monoclinic CoMn2NiP2 (P2_1/m, monoclinic) by DFT-PBEsol → total magnetic moment per atom 0.84 μB per atom
alabandite (MnS) by DFT-PBEsol (remark: not the ground state) → total magnetic moment per atom 2.21 μB per atom
tetragonal Fe (I4/mmm, tetragonal), -1.5% biaxial strain in the (001) plane by DFT-PBEsol → total magnetic moment per atom 0.00 μB per atom; vs measured: Fe (bct, I4/mmm): saturation moment per atom = 2.2 μB (40 K, 0.8 nm film on MgO(001), Au capped, polarised neutron reflection)
Co2Ni3Cu3 (P4mm), +2% biaxial strain in the (110) plane, other dimensions held by DFT-PBEsol (remark: doubtful) → total magnetic moment per atom 0.60 μB per atom
SrRuO3 (I4/mcm) by SCAN → total magnetic moment per atom 0.03 μB per atom; vs measured: SrRuO3 (orthorhombic): saturation moment per atom = 0.28 μB (low temperature)
tetragonal BaMn2O6Sn (P4/mmm, tetragonal) by DFT-PBEsol → total magnetic moment per atom 0.60 μB per atom
hexagonal AlHN2V (P-6m2, hexagonal), +2% biaxial strain in the (0001) plane by DFT-PBEsol → total magnetic moment per atom 0.15 μB per atom
tetragonal AgAs2CaCo (I-4m2, tetragonal) by AM05 → total magnetic moment per atom 0.00 μB per atom
orthorhombic Co3Ir (Pmm2, orthorhombic) by DFT (LDA) → total magnetic moment per atom 1.03 μB per atom
NiO, sheet by DFT-PBE → total magnetic moment per atom 0.59 μB per atom
AlB2-type ErSi2, -2% biaxial strain in the (0001) plane by DFT-PBEsol → total magnetic moment per atom 0.76 μB per atom
CrFeCoAg (F-43m), on the lattice of CrFeCoZn by DFT-r2SCAN → total magnetic moment per atom 1.95 μB per atom
CoPtPdNi (Pm), +1% biaxial strain in the (001) plane by DFT-PBEsol → total magnetic moment per atom 0.83 μB per atom
L12 Fe3Ga (Pm-3m, cubic) by DFT-r2SCAN → total magnetic moment per atom 1.81 μB per atom
rhombohedral Fe3Na2O6Pd (R-3m, rhombohedral) by DFT-r2SCAN → total magnetic moment per atom 0.34 μB per atom
orthorhombic Co3Mo2Pt3 (Pmmm, orthorhombic) by DFT-PBEsol → total magnetic moment per atom 0.20 μB per atom
tetragonal Mg4MnO5 (I4/mmm, tetragonal) by DFT-PBEsol → total magnetic moment per atom 0.47 μB per atom
tetragonal KLaO6Ru2 (P4/mmm, tetragonal) by DFT-PBE → total magnetic moment per atom 0.11 μB per atom
rhombohedral Co4Fe2PbSi (R-3m, rhombohedral), +0.5% biaxial strain in the (0001) plane by RPBE → total magnetic moment per atom 1.24 μB per atom
monoclinic Mn3Sn2V3 (Pm, monoclinic) by AM05 (remark: doubtful) → total magnetic moment per atom 0.47 μB per atom
CuCrTiS4 (Imma) by DFT-r2SCAN → total magnetic moment per atom 0.43 μB per atom
orthorhombic Ag2CoCu (Ama2, orthorhombic) by DFT-PBE → total magnetic moment per atom 0.37 μB per atom
BaSrNiWO6 (F-43m) by DFT-PBE → total magnetic moment per atom 0.20 μB per atom
triclinic Mn2O4Sb (P-1, triclinic) by DFT-r2SCAN → total magnetic moment per atom 0.71 μB per atom